Simulation summary

A Pt(i) center in low quartz (SiO2) (charge-state-specific ground-state geometry) was studied in DD-r²SCAN (remark: the supercell may bias an open shell's anisotropy; not checked against measurements), where its lowest principal value of the elastic dipole (positive if it expands the crystal) (charge +1, Fermi level at the valence band top) equals 2.1 eV, its middle principal value of the elastic dipole (positive if it expands the crystal) (charge +1, Fermi level at the valence band top) equals 3.2 eV and its highest principal value of the elastic dipole (positive if it expands the crystal) (charge +1, Fermi level at the valence band top) equals 6.8 eV.

Ti(CH3)(NH2)Cl3* + H* -> Ti(NH2)Cl3* + CH4* on N/Ti-terminated TiN (100) was studied in RPBE//rev-vdW-DF2 (remark: this method puts whole depositions too far uphill), where its reaction energy (each species adsorbed separately) equals -1.55 eV.

Within B2GP-PLYP-D3(BJ)//ωB97X-D3(BJ), the gas-phase electron-impact dissociative ionization e + GeCl(OH) → Ge(OH)⁺ + Cl + 2e (remark: not checked against measurements) is found to have a thermochemical threshold energy at 0 K of 11.07 eV.

Within HSE06 on r²SCAN geometries, an O atom (neighbours Ga at 1.90 Å (which has 4 O), Ga at 1.92 Å (4 O), Zn at 2.02 Å (4 O), Zn at 2.23 Å (5 O); 2.69 Å from the defect) at an O vacancy holding one H (charge +1; as H on metal; the missing O was bonded to 2 Ga and 1 Zn; nearest metals Ga at 1.8 Å, Zn at 2.2 Å, Ga at 2.8 Å, Ga at 3.1 Å and Ga at 3.3 Å) in amorphous GaZnO_x (Ga/Zn = 2/1) (remark: such values missed their lab check; a learned potential made the glass) is found to have a quadrupole coupling C_Q of ¹⁷O of 2.53 MHz and a field-gradient asymmetry η of 0.50.

Within LAK on r²SCAN geometries, an In atom (bonded to 5 O at 2.06 to 2.23 Å) in In2O3 in the amorphous phase (pristine structure from quench run 3) (remark: such values missed their lab check, which had only other elements; a learned potential made the glass) is found to have a quadrupole coupling C_Q of ¹¹⁵In of 317 MHz.

the reaction Mo((CH3)3CN)2(N(CH3)2)2* + O* → Mo(CH3C(CH2)(CH3)N)((CH3)3CN)(N(CH3)2)2* + OH* on Mo(110) precovered with 4.6 O per nm² (1.75 nm² surface supercell) was studied in harmonic transition-state theory on RPBE//rev-vdW-DF2 (remark: may be too fast, as any rise to the separated fragments isn't counted), where its log10 of the forward rate constant in s⁻¹ (200 °C, per site at unit coverages) equals -9.3, its log10 of the forward rate constant in s⁻¹ (300 °C, per site at unit coverages) equals -5.5 and its log10 of the forward rate constant in s⁻¹ (400 °C, per site at unit coverages) equals -2.9.

Within ωB97X-D3(BJ), gaseous SiMe3(OCH2CF3)⁺ (doublet, cation of: trimethyl(2,2,2-trifluoroethoxy)silane) is found to have a shortest Si-C distance (center to ligand) of 1.833 Å, a longest Si-C distance (center to ligand) of 2.192 Å, a Si-O distance of 1.608 Å, a smallest C-Si-C angle of 98 degrees, a largest C-Si-C angle of 121 degrees and a smallest C-Si-O angle of 100 degrees.

Within RPBE + a wind-force scattering model, the hop of a single Co impurity into an adjacent Ru vacancy in Ru (P63/mmc) (jump distance 2.64 Å, fractional displacement (0.33, 0.67, 0.5)) (remark: the same calculation in r2SCAN missed its lab check; the functionals differ widely; its sign is often wrong in transition metals) is found to have an electron-wind coefficient K, the wind's effective charge times the resistivity (negative if pushed along the electron flow) (current along the jump) of 125 μΩ cm.

A primary N recoil in Si3N4 (β phase of Si3N4, site on a 3-fold axis coordinated by 3 Si, 182 atoms, T = 0 K, one 17.2 eV recoil event about 3° from the direction opposite one bonded neighbor, at 58° to a bond vector from the site and 92° to the c-axis, aimed 1.2 Å wide of the N atom 2.5 Å ahead) was studied in r²SCAN molecular dynamics, where its distance of the struck atom from its site (at 26.35 fs) equals 2.39 Å, its distance of the struck atom from its site (at 38.96 fs) equals 2.42 Å, its distance of the struck atom from its site (at 59.05 fs) equals 2.53 Å, its distance of the struck atom from its site (at 89.37 fs) equals 2.54 Å, its distance of the struck atom from its site (at 131.22 fs) equals 2.68 Å and its distance of the struck atom from its site (at 194.38 fs) equals 3.11 Å.

Within r²SCAN with semicore states, an In atom (bonded to 6 O at 2.05 to 2.45 Å) in amorphous multicomponent oxide with In, Ga and Zn cations in a mole ratio of 3:1:1 (pristine structure from quench run 2) (remark: such values missed their lab check, which had only other elements; a learned potential made the glass) is found to have a quadrupole coupling C_Q of ¹¹⁵In of 285 MHz.

Within r²SCAN ΔSCF, an O atom (of a hydroxyl; neighbours In at 2.18 Å (which has 3 O), In at 2.38 Å (6 O), In at 2.42 Å (5 O); H at 0.969 Å; 0.97 Å from the defect) at interstitial H (charge -1; as a hydroxyl; nearest metals Ga at 2.6 Å, In at 2.7 Å, In at 2.7 Å, In at 2.9 Å and Zn at 3.0 Å) in low-density non-crystalline InGaZnO4 (mass density 5.24 g/cm³) (remark: a learned potential made the glass; metals trap two of the electrons, and in HSE06 such forms are almost never as stable as charge +1; includes a lasting rearrangement of the glass; without the cell's charged background, about 0.2 eV higher per unit of positive charge) is found to have a core-level O 1s binding-energy shift (relative to its element's mean in the defect-free film) of 0.96 eV.

ZrO2 (polar orthorhombic Pca2₁) doped with Nd on 12.5% of the cation sublattice and charge-balanced by vacancies on 3.12% of O sites (σ = 0, single SQS configuration, Zr28Nd4O62) was studied in r²SCAN+rVV10 (remark: not checked against measurements; the polar phase is strongly distorted), where its mean optical permittivity equals 4.93.

Within transition-state theory on r²SCAN-D4//PBE0-D3(BJ), the gas-phase reaction NbH(OEt)4 → Nb(OEt)3 + EtOH (remark: not checked against measurements; the saddle lies below the separated products) is found to have a log10 of the high-pressure rate constant in s⁻¹ (200 °C) of -9.1, a log10 of the high-pressure rate constant in s⁻¹ (300 °C) of -5.1 and a log10 of the high-pressure rate constant in s⁻¹ (400 °C) of -2.3.

an extra Li atom in amorphous LaAlO3 (charge +1, Fermi level at mid-gap, mean over cells' lowest sites) was studied in HSE06 on r²SCAN geometries (remark: not checked against measurements; a learned potential made the glass), where its solution energy (against a free Li atom) equals -3.51 eV.

An O atom (bonded to 1 Ga and 3 Zn at 1.84 to 2.10 Å) in amorphous GaZnO_x (Ga/Zn = 1/2) (pristine structure from quench run 1) was studied in r²SCAN with semicore states (remark: such values missed their lab check; a learned potential made the glass), where its quadrupole coupling C_Q of ¹⁷O equals -2.01 MHz.

Within r²SCAN, ZrO2 (polar orthorhombic Pca2₁) doped with La on 12.5% of the cation sublattice and charge-balanced by vacancies on 3.12% of O sites ((001) film, biaxial strain ε = +2%, one quasi-random cation arrangement in a Zr28La4O62 cell) (remark: not checked against measurements; the polar phase is strongly distorted) is found to have a mean static permittivity (at fixed strain) of 36.7, a static permittivity normal to the film (at fixed strain) of 46.3, a mean optical permittivity of 4.88, a static permittivity along the long axis a (at fixed strain) of 25.0, a static permittivity along b (at fixed strain) of 38.7 and a static permittivity along the polar axis c (at fixed strain) of 46.3.

A surface Hf atom (bonded to 6 O, and to N of the adsorbate; 1.5 Å below the adsorbate-free surface's top heavy atom) beside intact adsorbed trimethyl(pyrrolidino)silane on hydroxylated (-111) face of monoclinic-phase HfO2 bearing 2.3 terminal and 2.3 bridging OH groups per square nanometer (surface coverage 0.76 nm⁻²) was studied in PBEsol ΔSCF on r²SCAN+rVV10 geometries (remark: its lab check passed, but had no case like this; less sure for a transition metal in a compound), where its core-level Hf 4f7/2 binding-energy shift (relative to the substrate's own line) equals 0.19 eV.

Within HSE06 ΔSCF, an Al atom (bonded to 3 O at 1.68 to 1.73 Å; 2.0 Å from the defect's centre; 4.6 Å into the amorphous Al2O3 from the interface at the Ga face (0001) of GaN) at an O vacancy (charge +2; 4.8 Å into the amorphous Al2O3 from the interface at the Ga face (0001) of GaN) in a stack of Al2O3 on GaN(0001) (remark: atoms' shifts narrowly missed their lab check; one small model of the interface; the glass has partly ordered; includes a wider rearrangement of the stack; the frozen core made Al's shifts 12% off in test molecules; not converged with the cell's size) is found to have a core-level Al 2p binding-energy shift (relative to the same atom without the defect) of 1.92 eV.

Within PBEsol on r²SCAN+rVV10 geometries, a free-standing α-Ga2O3(01-12) slab (corundum, R-3c) with 6 cation layers (indices in the a, b, c = 5.0, 5.0, 13.4 Å setting, adsorbate-free) (remark: not checked against measurements) is found to have a surface energy (mean of both faces) of 1.40 J/m2, an energy relative to the bulk β (C2/m) phase of 410.8 meV per cation, an energy of the crystal that it was cut from relative to the bulk β (C2/m) phase of 24.7 meV per cation and a magnitude of the difference between its faces' vacuum levels of 0.00 eV.

A Sn(Ag) center in Ag was studied in GGA-PBEsol (remark: this method missed its lab check), where its change in formation energy at a hydrostatic volume change of -1.5% equals 70 meV, its change in formation energy at a hydrostatic volume change of +1.5% equals -66 meV, its change in formation energy at -2% biaxial strain in the (111) plane equals 108 meV, its change in formation energy at +2% biaxial strain in the (111) plane equals -84 meV, its change in formation energy at -1% strain under uniaxial stress along [100] equals 7 meV and its change in formation energy at +1% strain under uniaxial stress along [100] equals -8 meV.

Within scalar-relativistic CCSD(T), the isolated neutral Sn–Bi diatomic system (energies in the center-of-mass system, collision at zero impact parameter, lowest state found) (remark: not checked against measurements; lacks spin-orbit coupling, which matters here) is found to have a distance of closest approach (at 1 eV) of 2.105 Å, a distance of closest approach (at 3 eV) of 2.006 Å, a distance of closest approach (at 10 eV) of 1.814 Å, a distance of closest approach (at 30 eV) of 1.578 Å and a distance of closest approach (at 100 eV) of 1.296 Å.

Ruddlesden-Popper Sr2TiO4 with 2 K for Sr and 2 Ta for Ti in 4 formula units (lowest arrangement found, stress-free, space group P4mm, the ideal Ruddlesden-Popper cell's axes a ≤ b, single domain at 0 K and fixed strain) was studied in LDA (remark: the same calculation in r2SCAN+rVV10 missed its lab check; functionals disagree on whether it's polar; the cell is polar, so this may be a frozen ferroelectric's response; its symmetry isn't settled), where its permittivity between fields of ±1 MV/cm (along b) equals 104, its polarization induced by 1 MV/cm (along b) equals 9.14 μC/cm² and its energy density stored at 1 MV/cm (along b) equals 3.30 J/cm³.

The reaction N-H* + MoCl5 → N-MoCl4* + HCl at a full inhibitor layer of (dimethylamino)trimethylsilane (bound by SiMe3(NMe2) + H* → SiC3H9* + C2H7N; 2.5 per nm²) on amorphous Si2N2O surface terminated with 1.7 NH2, 3.4 OH and 3.4 NH groups per nm² (1.18 nm² surface unit cell) was studied in rev-vdW-DF2//r²SCAN+rVV10 (remark: not checked against measurements; its edge-sharing tetrahedra may be unusually reactive; one patch of a glass that a learned potential made; the slab has a lower form), where its transition-state energy (relative to the separated reactants) equals 0.20 eV, its activation barrier (from the adsorbed state) equals 0.73 eV, its shift of the transition-state energy by the inhibitor (inhibited less uninhibited surface, each at its best site) equals 0.57 eV and its reaction energy (from the separated reactants to the separated products) equals 0.48 eV.

Within scalar-relativistic r²SCAN, the isolated neutral Ne–Ru diatomic system (positive sign corresponds to δ+ on Ru, lowest electronic state obtained) is found to have a dipole moment (0.2 Å apart) of -1.59 D, a dipole moment (0.25 Å apart) of 0.18 D, a dipole moment (0.3 Å apart) of 0.00 D, a dipole moment (0.35 Å apart) of 0.42 D, a dipole moment (0.4 Å apart) of 0.76 D and a dipole moment (0.45 Å apart) of 0.85 D.